Relaxed structures from a DFT study of interstitial H at the Zn core of the 30° Shockley partial in ZnTe (F-43m)

They can include metastable forms and reference structures, such as a clean host or a free molecule. Learned potentials proposed many of the starting structures, and made any amorphous part.

The defect in the perfect supercell (HTe288Zn288, net moment 1 μB), relaxed in r2SCAN:
577
Lattice="22.469 -21.184 0 22.469 21.184 0 0 0 17.2967" pbc="T T T"
Te 22.469 -18.536 -0.002
Zn 24.965 -17.653 -0.002
Te 17.475 -15.006 -0.001
Zn 19.972 -14.124 -0.002
Te 12.483 -11.473 0
Zn 14.979 -10.592 -0.001
Te 14.979 -7.944 -0.002
Zn 9.989 -7.059 -0.001
Te 9.987 -4.412 -0.001
Zn 4.995 -3.528 0
Te 4.994 -0.881 -0.001
Te 12.483 -0.882 -0.002
Te 19.973 -0.887 -0.001
Te 42.441 -0.883 -0.001
Zn 0 0 -0.001
Zn 7.49 0.002 -0.002
Zn 14.979 -0.001 -0.001
Zn 22.468 -0.001 -0.002
Te 7.49 2.65 -0.002
Te 14.98 2.646 0
Te 22.47 2.647 0.002
Zn 9.987 3.532 -0.001
Zn 17.479 3.523 0
Zn 24.965 3.531 0
Zn 39.944 3.53 -0.002
Te 9.987 6.18 -0.001
Te 17.479 6.169 0.005
Te 24.967 6.179 0.004
Te 32.454 6.184 0
Zn 12.483 7.065 0
Zn 19.973 7.058 0.008
Zn 27.463 7.063 0.002
Zn 34.952 7.063 -0.001
Te 19.976 9.708 0.012
Te 27.464 9.711 0.003
Zn 22.473 10.594 0.008
Zn 29.96 10.595 0.001
Te 22.479 13.242 0.005
Te 29.962 13.243 0
Zn 24.974 14.124 0.001
Te 24.968 16.772 0.001
Zn 19.969 17.653 0
Zn 15.015 10.457 0.061
Zn 17.615 14.135 0.061
Te 15.273 13.033 0.492
Te 33.705 -7.941 2.143
Te 36.198 -4.416 2.144
Zn 21.22 -17.655 2.16
Te 21.22 -15.007 2.16
Te 28.712 -15.003 2.16
Zn 16.227 -14.123 2.16
Zn 23.716 -14.124 2.16
Te 16.227 -11.475 2.16
Te 23.716 -11.476 2.159
Te 31.211 -11.471 2.158
Zn 11.235 -10.59 2.161
Zn 18.723 -10.593 2.16
Zn 26.212 -10.592 2.159
Te 11.235 -7.943 2.161
Te 18.721 -7.945 2.159
Te 26.208 -7.944 2.157
Zn 13.731 -7.061 2.16
Zn 21.217 -7.063 2.159
Zn 28.703 -7.06 2.155
Te 6.243 -4.411 2.162
Te 13.73 -4.413 2.16
Te 21.219 -4.416 2.159
Te 28.706 -4.412 2.155
Zn 8.739 -3.529 2.161
Zn 16.227 -3.532 2.16
Zn 23.714 -3.531 2.157
Zn 31.201 -3.527 2.154
Zn 38.698 -3.537 2.163
Te 1.251 -0.879 2.162
Te 8.738 -0.882 2.161
Te 16.227 -0.884 2.161
Te 23.716 -0.883 2.16
Te 31.204 -0.879 2.156
Te 38.695 -0.887 2.159
Zn 3.747 0.003 2.161
Zn 11.234 -0.001 2.161
Zn 18.725 -0.005 2.16
Zn 26.211 0.001 2.158
Zn 33.7 0.006 2.156
Zn 41.192 -0.002 2.161
Te 11.233 2.646 2.161
Te 18.726 2.641 2.164
Te 26.213 2.649 2.162
Te 41.192 2.646 2.16
Te 3.746 2.651 2.16
Te 33.701 2.653 2.159
Zn 6.243 3.533 2.16
Zn 13.729 3.526 2.162
Zn 21.221 3.528 2.165
Zn 28.709 3.533 2.159
Zn 36.199 3.532 2.16
Te 13.733 6.172 2.163
Te 21.223 6.176 2.169
Te 28.71 6.181 2.163
Te 36.2 6.179 2.161
Zn 16.25 6.995 2.2
Zn 8.74 7.064 2.161
Zn 23.719 7.061 2.166
Zn 31.206 7.066 2.161
Te 16.268 9.627 2.228
Te 23.721 9.709 2.169
Te 31.207 9.713 2.163
Zn 11.241 10.594 2.162
Zn 18.742 10.58 2.187
Zn 26.217 10.595 2.166
Te 18.816 13.231 2.228
Te 26.221 13.242 2.165
Zn 21.291 14.125 2.2
Zn 28.716 14.126 2.162
Te 21.228 16.773 2.163
Zn 23.722 17.658 2.163
Zn 36.185 -7.05 2.294
Te 22.469 -18.536 4.323
Zn 24.965 -17.653 4.322
Te 17.475 -15.006 4.322
Te 24.966 -15.005 4.322
Zn 19.972 -14.124 4.322
Zn 27.462 -14.122 4.322
Te 12.482 -11.473 4.323
Te 19.971 -11.476 4.322
Te 27.462 -11.474 4.32
Zn 14.979 -10.592 4.322
Zn 22.467 -10.594 4.321
Zn 29.959 -10.591 4.319
Te 14.978 -7.944 4.322
Te 22.465 -7.946 4.32
Te 29.955 -7.943 4.315
Zn 9.989 -7.059 4.323
Zn 17.473 -7.062 4.321
Zn 24.959 -7.061 4.318
Zn 32.452 -7.06 4.307
Te 9.987 -4.412 4.323
Te 17.474 -4.415 4.322
Te 24.961 -4.413 4.319
Te 32.453 -4.412 4.312
Te 39.947 -4.418 4.324
Zn 4.997 -3.526 4.325
Zn 12.483 -3.531 4.323
Zn 19.97 -3.534 4.321
Zn 27.457 -3.529 4.316
Zn 34.95 -3.528 4.308
Te 4.995 -0.879 4.324
Te 12.482 -0.883 4.323
Te 19.972 -0.887 4.323
Te 27.459 -0.881 4.319
Te 34.949 -0.88 4.316
Te 42.441 -0.885 4.323
Zn 0 0 4.324
Zn 7.491 0.003 4.323
Zn 14.979 -0.004 4.324
Zn 22.467 -0.001 4.322
Zn 29.954 0.004 4.316
Zn 37.447 -0.001 4.32
Te 14.98 2.643 4.325
Te 22.469 2.646 4.326
Te 37.447 2.647 4.321
Te 7.491 2.651 4.323
Te 29.956 2.652 4.321
Zn 9.987 3.533 4.323
Zn 17.485 3.5 4.338
Zn 24.964 3.532 4.324
Zn 32.452 3.536 4.319
Zn 39.944 3.53 4.322
Te 9.989 6.181 4.323
Te 24.967 6.179 4.328
Te 32.454 6.183 4.322
Zn 12.487 7.06 4.324
Zn 19.983 7.05 4.338
Zn 27.462 7.064 4.325
Zn 34.951 7.063 4.322
Te 12.489 9.71 4.324
Te 19.99 9.698 4.347
Te 27.464 9.712 4.327
Zn 14.99 10.579 4.348
Zn 22.484 10.587 4.339
Zn 29.96 10.597 4.324
Te 29.962 13.244 4.325
Zn 17.492 14.117 4.348
Zn 24.998 14.127 4.339
Te 24.971 16.774 4.326
Zn 19.976 17.651 4.324
Te 17.496 6.14 4.358
Te 14.994 13.23 4.415
Te 22.512 13.235 4.358
Zn 21.22 -17.654 6.484
Te 21.22 -15.006 6.484
Te 28.711 -15.004 6.484
Zn 16.227 -14.123 6.484
Zn 23.716 -14.124 6.484
Te 16.226 -11.475 6.484
Te 23.716 -11.476 6.482
Te 31.208 -11.472 6.483
Zn 11.235 -10.59 6.485
Zn 18.723 -10.594 6.483
Zn 26.212 -10.592 6.481
Te 11.236 -7.942 6.486
Te 18.719 -7.946 6.482
Te 26.207 -7.944 6.478
Te 33.696 -7.94 6.476
Zn 13.732 -7.061 6.485
Zn 21.214 -7.063 6.48
Zn 28.703 -7.059 6.473
Zn 36.191 -7.054 6.529
Te 6.245 -4.41 6.487
Te 13.731 -4.413 6.485
Te 21.217 -4.416 6.482
Te 28.705 -4.411 6.476
Te 36.194 -4.407 6.476
Zn 8.741 -3.528 6.486
Zn 16.227 -3.533 6.485
Zn 23.712 -3.531 6.48
Zn 31.201 -3.527 6.472
Zn 38.694 -3.533 6.483
Te 1.249 -0.882 6.486
Te 8.739 -0.88 6.485
Te 16.227 -0.886 6.486
Te 23.714 -0.883 6.484
Te 31.202 -0.879 6.477
Te 38.695 -0.884 6.483
Zn 3.745 0.001 6.485
Zn 11.236 0.002 6.485
Zn 18.727 -0.014 6.491
Zn 26.209 0.002 6.48
Zn 33.698 0.006 6.474
Zn 41.192 -0.001 6.485
Te 3.745 2.649 6.485
Te 11.236 2.649 6.485
Te 18.732 2.631 6.5
Te 26.212 2.65 6.485
Te 41.192 2.647 6.484
Te 33.7 2.654 6.48
Zn 6.242 3.532 6.485
Zn 13.733 3.529 6.487
Zn 21.225 3.524 6.492
Zn 28.707 3.535 6.482
Zn 36.198 3.532 6.482
Te 13.734 6.177 6.488
Te 21.23 6.171 6.5
Te 28.71 6.183 6.486
Te 36.199 6.18 6.484
Zn 16.234 7.049 6.501
Zn 8.739 7.063 6.484
Zn 23.724 7.058 6.495
Zn 31.205 7.069 6.483
Te 16.239 9.696 6.508
Te 23.728 9.705 6.5
Te 31.207 9.715 6.486
Zn 11.236 10.596 6.483
Zn 18.733 10.586 6.503
Zn 26.222 10.592 6.493
Te 18.741 13.235 6.508
Te 26.233 13.24 6.5
Zn 21.235 14.122 6.501
Zn 28.724 14.127 6.492
Te 21.224 16.77 6.488
Zn 23.72 17.654 6.487
Te 22.468 -18.537 8.647
Zn 24.965 -17.654 8.646
Te 17.475 -15.006 8.646
Te 24.965 -15.006 8.646
Zn 19.971 -14.124 8.646
Zn 27.461 -14.123 8.646
Te 12.483 -11.472 8.647
Te 19.97 -11.476 8.645
Te 27.459 -11.475 8.644
Zn 14.98 -10.591 8.646
Zn 22.466 -10.594 8.644
Zn 29.954 -10.59 8.642
Te 14.979 -7.944 8.647
Te 22.459 -7.947 8.641
Te 29.944 -7.942 8.636
Zn 9.992 -7.059 8.65
Zn 17.475 -7.062 8.646
Zn 24.951 -7.061 8.635
Zn 32.439 -7.056 8.629
Te 9.988 -4.411 8.648
Te 17.475 -4.415 8.647
Te 24.959 -4.413 8.641
Te 32.446 -4.407 8.634
Te 39.944 -4.414 8.646
Zn 4.995 -3.529 8.649
Zn 12.484 -3.529 8.647
Zn 19.972 -3.537 8.647
Zn 27.453 -3.527 8.636
Zn 34.941 -3.517 8.63
Te 4.994 -0.881 8.647
Te 12.483 -0.882 8.647
Te 27.457 -0.879 8.641
Te 34.945 -0.87 8.637
Te 42.441 -0.884 8.647
Zn -0.001 -0.001 8.647
Zn 7.49 0.002 8.647
Zn 14.98 -0.001 8.648
Zn 22.47 -0.003 8.649
Zn 29.951 0.007 8.636
Zn 37.445 0.003 8.643
Te 7.49 2.65 8.647
Te 14.981 2.647 8.649
Te 29.956 2.654 8.643
Te 37.447 2.651 8.645
Zn 9.987 3.532 8.647
Zn 32.449 3.544 8.636
Zn 39.944 3.531 8.646
Te 9.987 6.181 8.647
Te 32.453 6.189 8.644
Zn 12.484 7.063 8.648
Zn 34.952 7.064 8.646
Te 12.483 9.711 8.646
Te 24.968 16.772 8.65
Zn 19.972 17.652 8.649
Te 19.975 -0.89 8.652
Te 22.472 2.644 8.654
Zn 17.479 3.523 8.655
Zn 24.968 3.529 8.651
Te 17.482 6.17 8.662
Te 24.971 6.176 8.656
Zn 19.977 7.057 8.659
Zn 27.465 7.062 8.651
Te 19.98 9.705 8.665
Te 27.467 9.71 8.655
Zn 14.983 10.586 8.662
Zn 22.475 10.59 8.659
Zn 29.962 10.595 8.651
Te 14.989 13.234 8.652
Te 22.479 13.238 8.662
Te 29.967 13.242 8.654
Zn 17.483 14.122 8.662
Zn 24.974 14.124 8.656
Zn 21.219 -17.655 10.808
Te 21.219 -15.007 10.808
Te 28.71 -15.005 10.808
Zn 16.228 -14.121 10.808
Zn 23.715 -14.125 10.808
Te 16.227 -11.474 10.809
Te 23.713 -11.478 10.807
Te 31.203 -11.472 10.805
Zn 11.237 -10.59 10.81
Zn 18.724 -10.593 10.808
Zn 26.209 -10.594 10.805
Zn 33.697 -10.584 10.801
Te 11.238 -7.942 10.811
Te 18.722 -7.945 10.808
Te 26.189 -7.946 10.797
Te 33.687 -7.936 10.789
Zn 13.733 -7.06 10.81
Zn 21.218 -7.064 10.807
Zn 28.676 -7.056 10.784
Zn 36.184 -7.05 10.77
Te 6.243 -4.411 10.811
Te 13.732 -4.412 10.809
Te 21.22 -4.418 10.809
Te 28.697 -4.409 10.797
Te 36.187 -4.4 10.789
Zn 8.739 -3.529 10.81
Zn 16.228 -3.531 10.809
Zn 23.715 -3.533 10.806
Zn 31.19 -3.519 10.79
Zn 38.687 -3.527 10.801
Te 1.248 -0.883 10.81
Te 8.738 -0.881 10.809
Te 16.228 -0.883 10.81
Te 23.718 -0.885 10.81
Te 31.198 -0.872 10.797
Te 38.693 -0.879 10.806
Zn 3.745 0.001 10.809
Zn 11.235 0.001 10.809
Zn 18.725 -0.004 10.812
Zn 26.213 0 10.807
Zn 33.687 0.031 10.785
Zn 41.191 0 10.808
Te 3.745 2.648 10.809
Te 11.235 2.649 10.809
Te 18.727 2.643 10.816
Te 26.215 2.648 10.812
Te 41.192 2.648 10.808
Te 33.697 2.672 10.799
Zn 6.241 3.532 10.809
Zn 13.732 3.531 10.811
Zn 21.223 3.528 10.815
Zn 28.711 3.533 10.808
Zn 36.2 3.536 10.806
Te 13.733 6.179 10.811
Te 21.225 6.176 10.82
Te 28.713 6.18 10.813
Te 36.2 6.183 10.808
Zn 8.737 7.063 10.808
Zn 16.231 7.057 10.82
Zn 23.721 7.06 10.817
Zn 31.208 7.065 10.81
Te 16.231 9.704 10.824
Te 23.722 9.708 10.821
Te 31.209 9.713 10.812
Zn 18.727 10.591 10.823
Zn 26.218 10.593 10.816
Te 18.73 13.239 10.824
Te 26.22 13.241 10.817
Zn 21.226 14.122 10.82
Zn 28.715 14.125 10.813
Te 21.222 16.77 10.811
Zn 23.718 17.654 10.811
Te 29.906 -7.945 12.944
Zn 32.383 -7.05 12.916
Te 32.437 -4.4 12.947
Zn 34.917 -3.466 12.917
Te 34.935 -0.833 12.945
Te 14.973 13.245 12.899
Te 22.468 -18.537 12.971
Zn 24.964 -17.655 12.971
Te 17.476 -15.003 12.971
Te 24.963 -15.007 12.97
Zn 19.972 -14.123 12.97
Zn 27.459 -14.125 12.97
Te 12.484 -11.473 12.972
Te 19.971 -11.475 12.97
Te 27.456 -11.477 12.968
Zn 14.98 -10.591 12.971
Zn 22.467 -10.594 12.97
Zn 29.951 -10.593 12.967
Te 14.98 -7.943 12.972
Te 22.464 -7.947 12.97
Zn 9.989 -7.059 12.972
Zn 17.476 -7.062 12.97
Zn 24.958 -7.062 12.968
Te 9.987 -4.411 12.972
Te 17.476 -4.414 12.971
Te 24.962 -4.414 12.968
Te 39.942 -4.408 12.963
Zn 4.994 -3.529 12.973
Zn 12.484 -3.529 12.971
Zn 19.972 -3.534 12.97
Zn 27.457 -3.53 12.964
Te 4.993 -0.881 12.972
Te 12.483 -0.881 12.971
Te 19.974 -0.887 12.972
Te 27.461 -0.882 12.969
Te 42.44 -0.882 12.971
Zn -0.001 0 12.971
Zn 7.49 0.001 12.971
Zn 14.98 0 12.972
Zn 22.469 -0.002 12.972
Zn 29.956 0.005 12.965
Zn 37.447 0.007 12.968
Te 7.489 2.649 12.971
Te 14.98 2.648 12.973
Te 22.471 2.646 12.976
Te 29.958 2.652 12.97
Te 37.448 2.655 12.969
Zn 9.986 3.532 12.971
Zn 17.478 3.526 12.976
Zn 24.967 3.53 12.974
Zn 32.453 3.538 12.97
Zn 39.945 3.533 12.97
Te 9.985 6.18 12.971
Te 17.48 6.174 12.981
Te 24.968 6.178 12.978
Te 32.455 6.185 12.973
Zn 12.482 7.06 12.972
Zn 19.975 7.06 12.981
Zn 27.464 7.062 12.975
Zn 34.953 7.064 12.972
Te 12.477 9.71 12.963
Te 19.974 9.709 12.986
Te 27.465 9.71 12.977
Zn 14.966 10.6 12.974
Zn 22.472 10.591 12.981
Zn 29.961 10.595 12.974
Te 22.475 13.239 12.981
Te 29.963 13.242 12.974
Zn 17.464 14.133 12.974
Zn 24.971 14.124 12.977
Te 24.966 16.772 12.974
Zn 19.973 17.654 12.972
Zn 36.014 -6.93 14.855
Zn 21.221 -17.653 15.133
Te 21.22 -15.006 15.133
Te 28.709 -15.006 15.132
Zn 16.228 -14.122 15.133
Zn 23.717 -14.124 15.133
Te 16.227 -11.475 15.133
Te 23.715 -11.476 15.132
Te 31.203 -11.475 15.13
Zn 11.236 -10.59 15.134
Zn 18.724 -10.593 15.133
Zn 26.211 -10.593 15.131
Zn 33.7 -10.583 15.116
Te 11.236 -7.942 15.134
Te 18.722 -7.945 15.133
Te 26.205 -7.945 15.131
Te 33.604 -7.939 15.07
Zn 13.732 -7.06 15.133
Zn 21.218 -7.063 15.132
Zn 28.7 -7.06 15.129
Te 6.243 -4.411 15.134
Te 13.731 -4.413 15.133
Te 21.219 -4.416 15.132
Te 28.705 -4.412 15.127
Te 36.162 -4.322 15.07
Zn 8.739 -3.528 15.133
Zn 16.227 -3.531 15.133
Zn 23.715 -3.532 15.131
Zn 31.199 -3.525 15.117
Zn 38.687 -3.53 15.117
Te 1.248 -0.883 15.134
Te 8.739 -0.881 15.133
Te 16.228 -0.884 15.133
Te 23.717 -0.884 15.133
Te 31.204 -0.878 15.127
Te 38.696 -0.879 15.131
Zn 3.744 0 15.133
Zn 11.235 0.002 15.133
Zn 18.725 -0.005 15.134
Zn 26.213 0 15.131
Zn 33.699 0.009 15.13
Zn 41.193 0.002 15.133
Te 3.744 2.648 15.133
Te 18.727 2.642 15.136
Te 26.214 2.648 15.135
Te 41.193 2.649 15.133
Te 11.235 2.65 15.133
Te 33.701 2.657 15.133
Zn 6.24 3.53 15.133
Zn 13.732 3.532 15.135
Zn 21.222 3.529 15.137
Zn 28.71 3.533 15.133
Zn 36.199 3.533 15.133
Te 13.732 6.181 15.135
Te 21.223 6.177 15.142
Te 28.711 6.181 15.136
Te 36.2 6.181 15.134
Zn 8.736 7.061 15.133
Zn 16.23 7.061 15.139
Zn 23.719 7.061 15.14
Zn 31.207 7.065 15.135
Te 16.227 9.711 15.138
Te 23.72 9.709 15.142
Te 31.208 9.713 15.136
Zn 18.727 10.591 15.149
Zn 26.216 10.593 15.138
Te 18.722 13.241 15.138
Te 26.221 13.241 15.137
Zn 21.222 14.121 15.139
Zn 28.715 14.126 15.135
Te 21.219 16.77 15.136
Zn 23.717 17.653 15.136
H 36.764 -7.46 16.192
Te 24.965 -15.005 17.295
Zn 27.462 -14.122 17.294
Te 19.971 -11.476 17.295
Te 27.462 -11.474 17.293
Zn 22.467 -10.594 17.294
Zn 29.958 -10.59 17.293
Te 22.465 -7.946 17.294
Te 29.952 -7.942 17.291
Zn 17.475 -7.062 17.294
Zn 24.959 -7.062 17.293
Zn 32.447 -7.05 17.275
Te 17.475 -4.414 17.294
Te 24.963 -4.414 17.293
Te 32.445 -4.406 17.283
Te 39.938 -4.416 17.289
Zn 12.483 -3.53 17.295
Zn 19.971 -3.534 17.294
Zn 27.459 -3.53 17.29
Zn 34.938 -3.527 17.275
Te 27.46 -0.882 17.293
Te 34.948 -0.877 17.292
Zn 29.956 0.003 17.291
Zn 37.447 0 17.294
Te 37.447 2.648 17.294
Te 29.957 2.651 17.295
Zn 32.453 3.537 17.295
Te 12.483 9.717 17.289
